Calculated properties

According to HSE, aluminium diboride in P6/mmm, hexagonal has a minimum optical phonon frequency ω$_{min}$ at the Γ point (imaginary modes negative) of 300.9 1/cm.

At the HSE level, CuIn$_{5}$ in P$\bar{3}$m1, trigonal shows a minimum optical phonon frequency ω$_{min}$ at the Γ point (imaginary modes negative) of 12.99 1/cm.

According to GGA-PBEsol, IrZr$_{2}$ in I4/mmm, tetragonal has a basal-plane resistivity scaling figure of merit (ρ$_{0λ}$) of 12.36 10⁻¹⁶ Ω m² and a ρ$_{0λ}$ along c of 10.22 10⁻¹⁶ Ω m².

At the vdW-DF-cx level, Zn$_{4}$Au$_{4}$Y$_{2}$CaSr in C2/m, monoclinic (+2.4% isotropic strain within the (001) plane) (remark: doubtful: the average over energy may be far from the value at the Fermi level itself, and can even change the other way) shows a density of electronic states g(E) within roughly 0.4 eV on either side of the Fermi level of 0.613 states/eV per atom.

At the LDA level, Pb$_{2}$SnSSe$_{2}$ in P$\bar{3}$m1, trigonal shows a mean atomic volume of 26.7 Å3/atom.

At the GGA-PBEsol level, LaYO3 in P-3m1 (-1% uniaxial strain along [0001]) shows a calculated band gap of 3.84 eV.

At the PET-OMat-S (machine-learned potential) level, InLa$_{2}$N in P6$_{3}$/mmc, hexagonal shows a stiffness matrix element C44 of 21.07 GPa, a Poisson's ratio from the Hill-averaged bulk and shear moduli of 0.330, a speed of sound (longitudinal, polycrystalline) of 3.566 km s⁻¹, a S-wave velocity of the polycrystalline material of 1.797 km s⁻¹ and a θ$_{D}$ from the mean sound velocity of 203.6 K.

According to r²SCAN, Pt$_{2}$Zr in I4/mmm, tetragonal has a D$_{calc}$ of 15.25 g/cm³, a mean nearest-neighbour (NN) spacing of 2.803 Å, a lattice parameter a of 3.476 Å, a cell parameter along the c axis of 8.680 Å and a ⟨d$_{NN}$⟩ (Zr site, 10-fold coordination) of 2.850 Å.

According to SG4, CoSi in Pnma has a mean atomic volume of 11.2 Å3/atom.

At the r²SCAN level, Rh$_{3}$W in P6$_{3}$/mmc, hexagonal shows a density of electronic states g(E) within roughly 0.2 eV on either side of the Fermi level of 0.722 states/eV per atom.

At the r²SCAN level, Ta$_{3}$W$_{2}$ in C2/m, monoclinic shows a mean atomic volume of 17.0 Å3/atom.

At the r²SCAN level, ZnSn$_{2}$CdO$_{4}$ in Pm, monoclinic shows a calculated band gap of 0.91 eV.